r2SCAN+rVV10 run on BiHfO5Y (space group P2_1), no spin finished: cell volume per atom = 14.0 Å³/atom
r2SCAN+rVV10 run on stibnite (S3Sb2) finished: computed Eg^dir = 1.33 eV [experimental value: smallest direct gap 1.72 eV (single crystal, direct, optical absorption)]
r²SCAN run on LaMnO5Si (space group C2/c) finished: G-modulus = 60 GPa, Young modulus = 157 GPa
r²SCAN run on Ga2N3Sc (space group I4/mmm) finished: total magnetic moment per atom = 0.00 μB per atom
r2SCAN+U+rVV10 run on CoSnO4 (space group Cmcm) finished: cell volume per atom = 12.7 Å³/atom
r2SCAN+U run on CoF6Nb (space group P-1) finished: cell volume per atom = 12.7 Å³/atom
r2SCAN+rVV10 run on N3PW (space group R3m) finished: enthalpy of formation = -0.18 eV/atom
r2SCAN+rVV10 run on Mg2N4SiZn2 (space group Pbca) finished: cell volume per atom = 11.2 Å³/atom
r²SCAN run on H2Pd4Sn (space group C2) finished: cell volume per atom = 12.3 Å³/atom
r²SCAN run on PdAl2O4 (space group Imma) finished: total magnetic moment per atom = 0.00 μB per atom
r²SCAN run on CaHg2O3 (space group C2/m) finished: enthalpy of formation = -1.38 eV/atom
r2SCAN+rVV10 run on Sb2Se3Sn3 (space group Pm-3m), (210) slab finished: surface formation energy = 0.44 J/m²